{"compound": "the aqueous cleavage of the Si-N bond of SiF3-NHSiH3 (a cluster model of silicon nitride) by two HF", "system": "3 further explicit waters, etchant at 1 mol/L, its parts already together, associative path", "method": "ωB97M-V/SMD//B3LYP-D4", "remark": "this method missed its lab check", "electronic energy of the reactant complex relative to the isolated reactants [kJ/mol]": -21.6, "ΔE_elec of TS1 (Si–F formation, H transfer) vs. separated reactants [kJ/mol]": -23.3, "ΔE_elec of the first intermediate (adduct) vs. separated reactants [kJ/mol]": -62.1, "electronic energy of the second transition state (hydrogen transfer) with respect to the isolated reactants [kJ/mol]": -59.8, "electronic energy of the addition intermediate Int2 relative to the separated-reactant asymptote [kJ/mol]": -83.9, "electronic energy of the third transition state relative to the separated reactants (Si-F forms and H transfer) [kJ/mol]": -79.5}
{"compound": "HF2⁻ attack on a Si(OH)F2-OSiH3 cluster representing SiO2 with Si–O bond rupture in aqueous medium", "system": "4 further explicit waters, etchant at 1 mol/L, associative path", "method": "ωB97M-V/SMD//B3LYP-D4", "remark": "this method missed its lab check", "electronic energy of the reactant complex relative to the isolated reactants [kJ/mol]": -31.6, "TS1 electronic energy relative to infinitely separated reactants (Si-F bond forming, 2 H transfers) [kJ/mol]": -34.9, "ΔE_elec of the first intermediate (adduct) vs. separated reactants [kJ/mol]": -71.4, "electronic energy of the second transition state relative to the separated reactants (Si-F forms and H transfer) [kJ/mol]": -41.7, "electronic energy of the addition intermediate Int2 relative to the separated-reactant asymptote [kJ/mol]": -74.2, "E_elec(TS3, H transfer) − ΣE_elec(isolated reactants) [kJ/mol]": -74.2}
{"compound": "acid hydrolysis of the Si–N bond in the silicon nitride cluster model Si(NH2)2(OH)-N(SiH3)2 by H3O⁺ in aqueous solution", "system": "3 further explicit waters, etchant at 1 mol/L, associative path", "method": "ωB97M-V/SMD//B3LYP-D4", "remark": "this method missed its lab check", "electronic energy of the reactant complex relative to the isolated reactants [kJ/mol]": -82.6, "electronic energy of TS1 (Si–O bond formation) relative to the isolated reactants [kJ/mol]": -72.0, "ΔE_elec of the first intermediate (adduct) vs. separated reactants [kJ/mol]": -89.3, "E_el(TS2, 3 H transfers) − E_el(separated reactants) [kJ/mol]": -67.2, "electronic energy of the addition intermediate Int2 relative to the separated-reactant asymptote [kJ/mol]": -151.2, "E_el(TS3, Si–O forming) − E_el(separated reactants) [kJ/mol]": -123.2}
{"compound": "oxidative reaction of H2O2 with the Si–H bond of Si(GeH3)2(SiH3)–H (a molecular model of SiGe) in aqueous medium", "system": "3 further explicit waters, etchant at 1 mol/L, multistep oxidation", "method": "ωB97M-V/SMD//B3LYP-D4", "remark": "this method missed its lab check", "electronic energy of the reactant complex relative to the isolated reactants [kJ/mol]": -24.7, "TS1 electronic energy relative to infinitely separated reactants (Si-O bond forming, 2 H transfers) [kJ/mol]": 56.5, "ΔE_elec of the intermediate (adduct) vs. separated reactants [kJ/mol]": 54.8, "electronic energy of the second transition state relative to the separated reactants (H-O forms, Si-H breaks and O-O breaks) [kJ/mol]": 101.1, "electronic energy of the exit-channel complex relative to the separated-reactant asymptote [kJ/mol]": -441.1}